Crystal & Symmetry & System & Theory & Remark & Result \\
\hline
neptunium trihydride & P-3m1 & (0001) plane strained biaxially by +1.2% & MACE-MPA-0 (machine-learned potential) & doubtful & volume per atom 10.1 Å³/atom \\
CuAu2In2 & P-3m1 & - & RPA@r2SCAN & - & formation enthalpy -0.14 eV atom⁻¹ \\
Li2HgSnS2Se2 & Fmm2 & - & PBEsol & - & transverse wave speed c_T in a polycrystalline solid 1.698 km s⁻¹; Θ_D (elastic) 196.8 K \\
Zr3Ir2PdGaAl2 & Amm2 & - & PET-MAD-S 1.6 (machine-learned potential) & without LO-TO splitting & highest phonon wavenumber at q = 0 (without LO–TO splitting) 320 cm^-1 \\